Calculated properties

- gas-phase dissociative electron attachment e⁻ + ZnEt2(NMe3) → ZnEt(NMe3)⁻ (as loosely held pieces) + C2H5: r2SCAN-D4//ωB97X-D3(BJ) (remark: not checked against measurements) thermodynamic energy threshold E_thr at 0 K 2.15 eV
- gas-phase ion-pair formation e⁻ + Si(CH2SiMe3)(OMe)3 → Si(CH2SiMe3)(OMe)2⁺ + OCH3⁻ + e⁻: PBE0-D3(BJ)//ωB97X-D3(BJ) (remark: not checked against measurements) thermodynamic energy threshold E_thr at 0 K 9.15 eV